| Crystal | Space group | System | Method | Mean radial displacement of the defect's first coordination shell (positive outward) [angstrom] | Maximum displacement of a host atom from its unrelaxed position [angstrom] |
|---|---|---|---|---|---|
| Cd4 Hg3 Te7 | P1 | neutral mercury vacancy (V_Hg) (site 3 of 3), 28-atom supercell | r2SCAN meta-GGA | -0.252 | 0.314 |